Aurivillius-phase strontium bismuth tantalate (space group Cmc21, No. 36), interstitial palladium atom (Pd_{i}), chemical potentials referenced to the elemental phases by rev-vdW-DF2 with HSE06 band edges (remark: a lower state may be missing; not checked against measurements) => defect formation energy E^f for a mid-gap Fermi level 1.48 eV, favoured charge state with the Fermi energy at the middle of the band gap 2 e
SiHF* → SiH* + F* on Si/Ti-terminated Ti5Si3(0001) by optB88-vdW//rev-vdW-DF2 (remark: the same calculation in rev-vdW-DF2 missed its lab check; the program warned about an electronic state; the barrier may be too low, as DFT didn't follow the whole path) => activation energy (Ea) relative to the adsorbed reactant state 0.17 eV
amorphous oxide with a metal composition of In:Ga:Zn = 2:1:1, 18 Ga atoms, non-defective cell, melt-quench realization 8 by r2SCAN (remark: not checked against measurements; a learned potential made the glass) => mean initial-state ΔEB(Ga 1s) for the 11 sites with Ga–O coordination number 4 (zero at the mean of all Ga sites) -0.02 eV, mean initial-state ΔEB(Ga 1s) for the 7 sites with Ga–O coordination number 5 (zero at the mean of all Ga sites) 0.03 eV
monoclinic zirconia, substitutional silver on the zirconium site (Ag_{Zr}), charge -2, spin 1/2, about C1 symmetry, nucleus: Zr with 7 O at 1.97 to 2.28 Å, 3.84 Å from the atom with the most spin by HSE06 (remark: hardly checked against measurements for such a metal; the isotropic part lacks core polarization) => ⁹¹Zr dipolar hyperfine term T (A∥ = a_iso + 2T) -1.22 MHz
SnO2 in non-crystalline form, one N2 molecule, most stable site in a single supercell, center 2.24 Å from the nearest unperturbed host atom, shortest guest–host distance d(N–O) = 2.39 Å, static by r2SCAN+rVV10 (remark: a learned potential made the glass; for the intact gas, which may also react with the glass) => highest harmonic eigenfrequency of the guest with the glass immobilised 2450 cm-1, 2nd highest harmonic frequency of the guest (host atoms fixed) 340 cm-1, ω_harm of the guest (3rd highest mode, fixed host) 310 cm-1, ω_harm of the guest (4th highest mode, fixed host) 250 cm-1, ω_harm of the guest (5th highest mode, fixed host) 210 cm-1, ω_harm of the guest (6th highest mode, fixed host) 150 cm-1
O-deficient site (V_O) with added S close to the a-HfO2/a-In2O3 interface, 6.5 Å into the a-In2O3 from interface 1 by HISS (remark: one site in one model; a lower structure may be missing; not checked against measurements) => passivation reaction energy (negative if exothermic) exchanging atoms with orthorhombic S8, Fermi level at mid-gap of amorphous In2O3 0.14 eV, energy of the passivation reaction with H2S that releases H2 (negative = exothermic), EF at midgap of amorphous In2O3 0.64 eV
aqueous [Bi(NH2OH)(OH)(H2O)6]²⁺, distorted dodecahedral, singlet, ligand bound by 1 amine N, protonated at O on N; ligand, in any protonation state: hydroxylamine by ωB97M-V/SMD//B3LYP-D4 with no outer waters => energy of the highest occupied molecular orbital -10.510 eV, LUMO eigenvalue (state may have diffuse character) 0.436 eV, continuum solvation energy -920.7 kJ/mol, dipole moment μ about the centre of mass 7.98 D
hydrolytic Si–N scission mediated by aqueous NH3 in a Si(NH2)(OH)2-N(SiH3)2 cluster representing silicon nitride, 3 additional explicit water molecules, 1 M etchant, associative mechanism by PBE0-D3(BJ)/SMD//B3LYP-D4 (remark: this method missed its lab check; the change with temperature is unreliable; ωB97M-V's Si-N barriers are far below those from measured etch rates) => log10 of the pseudo-first-order Eyring rate constant per bond in s⁻¹ at 80 °C and 1 mol/L etchant 2.5
O-covered W(110) (2×1, 0.5 ML, threefold hollows), band of the symmetric C-H stretch of CH3 bonded to N (one mode per cell) at the reacting site after the step SiMe3(NMe2) → SiMe3* + NMe2*, 1.1 nm² surface cell by rev-vdW-DF2 (remark: the product may have lower forms) => mean length of the bonds involved in the stretch 1.104 angstrom
near-interface V_O–H complex for HfO2/SiO2 on Si(001) in model 2, 0.8 Å into amorphous SiO2 from interface 1, the upper Si(001) face against SiO2 by r2SCAN (remark: one site in one model; a metastable level in HSE06; the passivant doesn't stay bonded at the defect; includes a wider rearrangement of the stack; its depth differs with its charge; the same calculation in HSE06 missed its lab check) => 0/-1 CTL with respect to the VBM of Si 0.18 eV
Cl loss from adsorbed NiCl2 to give NiCl* and Cl* on the Ni/Si termination of NiSi(111) after preadsorption of 5.2 I atoms nm⁻², supercell area of 1.16 nm² by harmonic transition-state theory on RPBE//rev-vdW-DF2 (remark: the layer rearranges into a higher form than its reference, and a lower one may exist; the barrier may be too high, as the path starts above the reactants' lowest state; the saddle has no imaginary mode on a rigid slab; the saddle is mainly another motion than the bond's breaking) => log10 of the site-normalized backward rate constant in s⁻¹ at unit coverages, 300 °C 3.9
the reaction MoO2Br2* → MoO2Br* + Br* on Si-terminated Mo3Si(110) precovered with 11.8 O per nm², 1.35 nm² cell by harmonic transition-state theory on r2SCAN+rVV10//rev-vdW-DF2 (remark: the same calculation in rev-vdW-DF2 missed its lab check on clean surfaces' barriers; the surface itself rearranges; the layer rearranges into a higher form than its reference, and a lower one may exist; the layer has a lower arrangement that the search missed; the saddle has no imaginary mode on a rigid slab) => log10(kf/s⁻¹) at 200 °C 8.0, log10(kf/s⁻¹) at 300 °C 8.8, log10(kf/s⁻¹) at 400 °C 9.3
reactant complex (RC) for the ligand-exchange reaction BBr(CH2CH3)2 + Zn(C2H5)2 → B(CH2CH3)3 + Zn(C2H5)Br in the gas phase, multiplicity = 1 by ωB97X-D3(BJ) => entropy relative to the separated reactants at 298 K and 1 bar -183.3 J/(mol K), overall charge on the first reactant's atoms by Hirshfeld (stockholder) partitioning 0.09 e
(110) surface of molybdenum with a 2×1 superstructure of oxygen in threefold hollows at half-monolayer coverage, Cl atom (bonded to Hf, and to 2 Mo of the surface) of intact adsorbed HfCp2Cl2, 0.89 nm⁻² coverage by RPBE ΔSCF on r2SCAN+rVV10 geometries (remark: not checked against measurements) => core-level Cl 2p3/2 binding-energy shift (relative to Cl bonded to Hf in gaseous HfCp2Cl2, after adding the adsorbate-free surface's work function) -0.27 eV
a-In-Ga-Zn-O (In:Ga:Zn = 2:1:2) containing an O_i defect, at a site where it rests at charge 0 as a peroxide ion, with O bonded to Ga at 1.97 Å, In at 2.24 Å, and O bonded to Zn at 1.98 Å, Zn at 2.00 Å, Zn at 2.43 Å by HSE06 (remark: a learned potential made the glass; not checked against measurements, and a related check on crystals missed; a single hole may be bound too weakly; one site in one model; a lower form exists; includes a lasting rearrangement of the glass) => (2-/-) charge transition level below the CBM 1.25 eV, (2-/-) charge transition level above the VBM 0.99 eV
C (space group Fd-3m), Mg on C's site next to a vacancy of C, net spin 2 μB at charge -2 and 1 μB at charge -3 by HSE06 (remark: an unsure charge correction) => (3-/2-) charge transition level above the VBM 4.26 eV, (3-/2-) charge transition level below the CBM 1.04 eV
SiO2(101) (α-cristobalite, 4.9 single silanols/nm²), reaction In-O-H* + Zr(NMe2)4 → In-O-Zr(NMe2)3* + HNMe2 (next cycle's ligand exchange; following O-H* + InMe3 → O-InMe2* + CH4 and then O-InMe2* + H2O → O-InMe(OH)* + CH4 and then O-InMe(OH)* + H2O → O-In(OH)2* + CH4; the grafted In is bonded to one O and one OH of the surface), cell area 1.63 nm² by rev-vdW-DF2//r2SCAN+rVV10 (remark: not checked against measurements; the starting surface has a lower form) => E_ads before reaction (negative = bound) -2.06 eV, final-state energy with the by-product desorbed, referenced to the isolated reactants -1.36 eV, E(separated products) − E(separated reactants) at the best site found -1.65 eV, relative energy of the adsorbed product state before desorption (separated reactants = 0) -2.71 eV, gaseous product desorption energy 1.35 eV
Ti2N (dititanium nitride) (space group P42/mnm, No. 136), cleavage fracture on (001) planes, anti-rutile-type structure, cut between atomic planes 1.51 Å apart, with Ti and N outermost on both sides by PBEsol on rescaled r2SCAN geometries (remark: not checked against measurements; may be of another magnetic state) => Griffith work of fracture after relaxation in a 1×1 in-plane cell (both fracture surfaces together) 6.07 J/m2, rigid W_sep (both faces together, unrelaxed) 6.65 J/m2, σ_max of the rigid traction–separation curve (estimated at the r²SCAN peak position) 47.4 GPa
La-substituted polar orthorhombic HfO2 with La on 6.25% of cation sites and 1.56% of the O sites vacant to compensate it, (001)-oriented film at -2% biaxial strain, single Hf30La2O63 special quasirandom structure, lowest unconstrained polarization-switching path found for 32 formula units by LDA (remark: not checked against measurements) => ferroelectric switching barrier 31.8 meV per formula unit
P on Si's site with added H near the interface of nitrided SiO2 on the polar faces of 4H-SiC, 0.7 Å into the 4H-SiC from interface 1, the Si face, (0001), of 4H-SiC against nitrided SiO2 by HSE06 (remark: one site in one model; not checked against measurements) => binding energy with respect to free atomic hydrogen (positive when bound) for EF at the valence band edge of 4H-SiC 3.22 eV, BE w.r.t. free H atom (positive = bound, midgap EF in 4H-SiC) 2.71 eV, energy cost of removing the bound H as a free atom with EF at the conduction band edge of 4H-SiC 4.28 eV
amorphous In-Ga-Zn oxide (In:Ga:Zn = 1:1:2), Ga atom (bonded to 4 O; 3.21 Å from the defect) at an O vacancy (charge +2; the missing O was bonded to 2 In and 1 Ga; nearest metals In at 2.3 Å, In at 2.3 Å, Ga at 3.2 Å, Ga at 3.3 Å and Ga at 3.3 Å) by r2SCAN (remark: such values missed their lab check; a learned potential made the glass; includes a lasting rearrangement of the glass) => nuclear quadrupole coupling constant C_Q of ⁷¹Ga -17.3 MHz, quadrupolar asymmetry parameter ηQ 0.21
free-standing wz-AlN(10-10) (bulk space group P6_3mc, thickness of 6 cation layers), p(3×2), clean surfaces, 1 Y on Al sites per 92 Å², dopants in the top cation layer by LDA on r2SCAN+rVV10 geometries (remark: the same calculation in r2SCAN+rVV10 missed its lab check) => segregation energy of Y dopants from mid-film sites (negative if energetically favourable) -2.059 eV per Y
clean GaP(110) surface, etch step (*P)2(*PH)GaCl → the surface without it + GaCl(g) (GaCl leaving; once the site has reacted with 1 HCl), 1.25 nm² supercell by r2SCAN+rVV10 (remark: a structure isn't fully relaxed; it's only for a move to another site; its electronic state is in doubt; the saddle may be that of another motion) => ZPE correction to Ea -0.07 eV
bare Co(0001) surface, Cl atom (bonded to Hf, and to 3 Co of the surface; one of 2 alike) of intact adsorbed HfCp2Cl2, 1.19 nm⁻² coverage by r2SCAN on r2SCAN+rVV10 geometries => net Bader charge of the chlorine atom in the ground state -0.66 e, Q_Bader of Cl (final state, incl. core-hole charge) -0.12 e, ΔN_Bader of the adsorbate (core-hole state minus ground state, overestimates charge transfer) 0.60